Compound	Symmetry	Functional	min. optical phonon freq. at Γ (imag. as negative) [cm-1]
NiCoO2	R-3m	MACE-MPA-0 (machine-learned potential)	137.4